Simulation summary

[DD-PBE0 on HSE06 geometries] wurtzite gallium nitride, cobalt substituting for gallium, charge -1, spin 3/2, about C3v symmetry, nucleus: Ga with 4 N at 1.91 to 1.97 Å, 3.17 Å from the atom with the most spin, mean of 3 alike: quadrupole coupling eQVzz/h of ⁶⁹Ga = -13.1 MHz, net spin on the atom (in its Voronoi cell) = 0.004 electrons
[r2SCAN on HSE06 geometries] β-gallium oxide, nitrogen at an interstitial site, charge +2, spin 1/2, about C1 symmetry, nucleus: Ga with 4 O at 1.83 to 1.89 Å, 2.86 Å from the atom with the most spin: quadrupole coupling eQVzz/h of ⁶⁹Ga = 14.2 MHz, net spin on the atom (in its Voronoi cell) = 0.002 electrons
[PBEsol on HSE06 geometries] InGaZnO4 (IGZO) [P2/m], iron substituting for gallium, Ga and Zn ordered in rows, charge +1, spin 2, about Cs symmetry, nucleus: Ga with 4 O at 1.87 to 1.91 Å, 3.1 Å from the atom with the most spin: quadrupole coupling eQVzz/h of ⁶⁹Ga = -11.1 MHz, net spin on the atom (in its Voronoi cell) = 0.005 electrons